First-principles data

Q: What does ωB97X-D3(BJ) give for gaseous RuH(hfac)(CO)2⁺ (doublet, cation of: dicarbonyl(hexafluoroacetylacetonato)hydridoruthenium)?
A: The Hirshfeld charge on Ru is 0.57 e, the Hirshfeld charge of the monatomic H ligand on the Ru center is 0.03 e, the Hirshfeld charge on the hfac ligand is 0.01 e, the charge per CO ligand (Hirshfeld) is 0.19 e, the Hirshfeld ρs(Ru) is 0.80 and the Hirshfeld spin density on the terminal H of the central Ru atom is 0.00.